{"compound": "niobium pentoxide", "space_group": "Pmmn, No. 59", "method": "AM05", "calculated bandgap [eV]": 2.01, "expt.": "Nb2O5 (amorphous): band gap 3.4 eV"}
{"compound": "Sn₂NiPtTi₂", "space_group": "R3m, No. 160", "method": "GW (G₀W₀@PBEsol)", "calculated bandgap [eV]": 0.77}
{"compound": "willemite-II silicon nitride", "space_group": "I4̄3d, No. 220", "method": "DFT-HSE06", "calculated bandgap [eV]": 5.44, "expt.": "Si3N4 (amorphous): band gap 5.0 eV (298 K)"}
{"compound": "Na₄B₂O₅", "space_group": "C2/c, No. 15", "system": "+1% biaxial strain parallel to (100)", "method": "HSE06@PBE", "calculated bandgap [eV]": 5.30}
{"compound": "CoIrRuW", "space_group": "Pmmm, No. 47", "system": "+1.5% uniaxial strain parallel to [100]", "method": "DFT-PBE", "calculated bandgap [eV]": 0.00}
{"compound": "WNbRbO₆", "space_group": "Imma, No. 74", "system": "at the lattice parameters of CsNbWO₆", "method": "HSE06@PBE", "calculated bandgap [eV]": 4.50}
{"compound": "NbCu₃Se₂S₂", "space_group": "Cmm2, No. 35", "system": "biaxially strained by +1% in the (001) plane, cell otherwise fixed", "method": "GLLB-SC", "calculated bandgap [eV]": 2.43}
{"compound": "HgZnCd₂Mg₂Te₆", "space_group": "C2, No. 5", "method": "DFT-r2SCAN", "calculated bandgap [eV]": 1.36}
{"compound": "germanium monosulfide", "system": "2D slab", "method": "optB88-vdW", "remark": "doubtful: it relaxed to a cell whose proportions differ from the given one's by over 8%", "calculated bandgap [eV]": 1.78}
{"compound": "PbSi₂C₃", "space_group": "P3m1, No. 156", "method": "PBEsol+D3", "calculated bandgap [eV]": 0.22}
{"compound": "In₂S₂Se", "space_group": "Cc, No. 9", "method": "r2SCAN+D3(BJ)", "calculated bandgap [eV]": 0.60}
{"compound": "copper germanium telluride", "space_group": "Imm2, No. 44", "system": "+1% biaxial strain parallel to (100)", "method": "DFT-PBE", "calculated bandgap [eV]": 0.00}